Simulation summary

Crystal	Space group	System	Method	Remark	Result	lab value
Au1 La2 Zn1	P4/mmm	-	PBE	-	single-crystal elastic constant C13 41.85 GPa; single-crystal elastic constant C33 70.29 GPa; single-crystal elastic constant C44 24.06 GPa; νH 0.328; speed of sound (longitudinal, polycrystalline) 3.146 km s⁻¹; transverse acoustic velocity vT in polycrystalline form 1.592 km s⁻¹	-
B20 RuGe	P213	(001) face, 9.7 Å film	PBE	doubtful: it includes the strain energy of another functional's geometry	surface energy 1.6 J/m^2	-
Se4 Ta1 W1	P-6m2	S dopant on a Se site (next to 3 W), 1 in 16	PBE+D3(BJ)	-	substitution energy E_sub -0.5 eV	-
V2AlC MAX phase	P63/mmc	(10-10) surface, 10.0 Å film	r2SCAN	-	N(E) within ~0.2 eV of EF 0.702 states/eV per atom	-
NbN	-	(10-10) film, about 8 Å thick	PBE	-	N(E) within ~0.2 eV of EF 0.469 states/eV per atom	-
Mo1 N2 Ti1	P-3m1	(10-10) face, 4.9 Å film	PET-MAD-S 1.6 (machine-learned potential)	-	surface energy 1.9 J/m^2	-
C1 N1 V1 W1	R3m	(11-20) face, 6.1 Å film	r2SCAN	-	vacuum work function 4.3 eV	-
Al1 Ni1 Ru1 Ti1	P4mm	(110) face, 8.6 Å film	PET-OMat-S (machine-learned potential)	-	surface energy 1.9 J/m^2	-
Ge1 Li2 S4 Sr1	I-42m	Cl dopant on a S site, under +0.8% of biaxial strain in the (001) plane, 6.25% Cl	LDA	-	length of lattice vector a 6.505 Å; c-axis length 7.547 Å; avg. dopant–NN distance (3 neighbors) 2.509 Å; lattice volume change on a per-atom basis 0.451 %	-
wurtzite aluminium antimonide	P63mc	(11-20) face, 10.9 Å film	HSE06@PBE	-	VBM depth below vacuum 5.3 eV	AlSb (phase not stated): ionisation energy = 5.22 eV (photothreshold)
orthorhombic CrVO4	Cmcm	(110) surface, 4.6 Å film	PBEsol	-	surface energy 0.4 J/m^2	-
Cd3 Pb1 S6 Sn2	Pm	-	PET-MAD-S 1.6 (machine-learned potential)	-	bulk modulus K 49 GPa	-